First-principles data

zincblende GaP in F-43m, cubic, substitutional Re impurity at the Ga site; DD-RSH-CAM; nearest-neighbour distance dNN of Re (neighbour: P), charge +1: 2.29 angstrom; magnitude of the Re displacement from its lattice site for defect charge +1: 0.05 angstrom; nearest-neighbour distance dNN of Re (neighbour: P), charge 0: 2.28 angstrom; magnitude of the Re displacement from its lattice site for defect charge 0: 0.03 angstrom; nearest-neighbour distance dNN of Re (neighbour: P), charge -1: 2.27 angstrom; magnitude of the Re displacement from its lattice site for defect charge -1: 0.09 angstrom